With r2SCAN, we obtain for a Zn atom (bonded to 3 O and 1 H; to 3 O without the defect; 1.83 Å from the defect) at interstitial H (charge -1; as H on metal; nearest metals Ga at 1.7 Å, Zn at 1.8 Å, Ga at 3.1 Å, In at 3.4 Å and In at 3.5 Å) in low-density a-InGaZnO₄ (ρ = 4.75 g/cm³) (remark: not checked against measurements; a learned potential made the glass; usually not the lowest form at this charge; without the cell's charged background, about 0.2 eV higher per unit of positive charge; with the core hole its sign may differ) an initial-state Zn 1s binding-energy shift (relative to its element's mean in the defect-free film) of 0.54 eV and an initial-state Zn 1s binding-energy shift (relative to the same atom without the defect) of -0.45 eV.